HSE06 hybrid DFT run on AuAg2Sn4 [C2/m, monoclinic], under biaxial strain of -3% in the (001) plane finished: density of states within about 0.2 eV of the Fermi energy = 0.327 states/eV per atom
GGA-PBEsol run on Rb2Cu2HfTe4 [C2/m, monoclinic] finished: density of states within about 0.2 eV of the Fermi energy = 0.117 states/eV per atom
GGA-PBEsol run on Mg2IrZnO6 [R3, rhombohedral], shear strain of +4.5% between the [11-20] and [0001] directions finished: density of states within about 0.2 eV of the Fermi energy = 0.696 states/eV per atom, energy difference ΔE with respect to the unstrained lattice = 3.048 meV atom⁻¹, shear stress = 2.054 GPa
DFT-LDA run on AgSbTe2 [Amm2, orthorhombic], keeping the AuSbTe2 lattice finished: density of states within about 0.2 eV of the Fermi energy = 0.417 states/eV per atom, ⟨v_F⟩ = 6.792 10⁵ m/s